Formula & System & Theory & Interatomic distance d_Be–O from the defect Be, averaged over 3 adjacent O atoms [Å] \\
\hline
alpha-aluminium oxide & beryllium on the aluminum site (BeAl), 0 charge state, C1 symmetry, close to C3 & HSE06 at r²SCAN's lattice & 1.601 \\